## tetragonal InAl2SrLiP4 in P-42m, #111
PBE results
hole mass (harmonic mean over directions): 1.466 m_e

## Ba2CaPbTi4O12 in I4mm
PBEsol results
volume: 12.3 Å³/atom

## orthorhombic IrCdO3 in Cmcm, #63
PBE results
density of states within about 0.4 eV of the Fermi level: 0.534 states/eV per atom
spin polarisation near the Fermi level: -22.46 %
largest spin moment on one atom: 0.432 μB

## TlSe-type InTlTe2(101), 10.7 Å film
PBE results
ionization energy: 4.52 eV